C substituting for Si close to the interface of SiO2 with the polar 4H-SiC surfaces, interface 1, 4H-SiC (0001) (Si face)/amorphous SiO2, d = 4.9 Å into the SiO2, site bonded to 4 O atoms; DFT (r2SCAN) (remark: one site in one model; shallow levels aren't counted); stable charge across the gap of 4H-SiC: 0.00 e